Pt5In (C2/m), (010) surface, 8.5 Å film / HSEsol / work function φ 5.36 eV
(112̄0) ZnPdSr₂ surface (No. 160), slab thickness = 6.6 Å / DFT-r2SCAN / work function φ 2.92 eV
(100) Ga₂Zn₂Mn₃ surface (No. 12), slab thickness = 9.0 Å / DFT-r2SCAN / work function φ 4.20 eV
(101) Ru₂SrGe₂ surface (No. 139), slab thickness = 11.9 Å / OFR2 / work function φ 4.45 eV
Ru₂YbSi₂, (100)-oriented film, thickness of about 8 Å, with substitution of the outermost Ru by Au / TM / work function φ 4.28 eV
(112̄0) Bi₂Y₃S surface (No. 164), slab thickness = 8.4 Å / DFT-r2SCAN (remark: doubtful) / work function φ 3.56 eV
(001) Nb₂B₃ surface (No. 63), slab thickness = 4.7 Å / HSE12s / work function φ 4.49 eV
BaFe2Si2 (I4/mmm), (101) surface, 11.4 Å film / DFT (LDA) (remark: doubtful) / work function φ 3.90 eV
(110) La₅As₄S surface (No. 139), slab thickness = 6.1 Å / r2SCAN+D4 / work function φ 2.64 eV
GaInPd₂Ca, (100)-oriented film, around 9 Å in thickness, indices relative to the ordered structure's axes, outermost Ga exchanged for Si / DFT-PBEsol / work function φ 3.90 eV
Sc3RhNi2 (P4/mmm), (110) surface, 8.9 Å film / DFT-PBEsol / work function φ 3.77 eV
PtNbS₂Se₂ (No. 6), 2D form, 2-layer slab / TASK (remark: doubtful) / work function φ 5.03 eV